First-principles data

formula & symmetry & case & method & result & observed \\
\hline
tetragonal GeO₂ & - & - & HSE06@PBE & calculated smallest valence-to-conduction band gap at the same k-point 3.541 eV & optical gap = 5.35 eV (rutile, direct-allowed transition) \\
Zn2SiO4 & Pbam & (010) surface, 9.4 Å film & MACE-MPA-0 (machine-learned potential) & surface energy per unit area 0.82 J/m^2 & - \\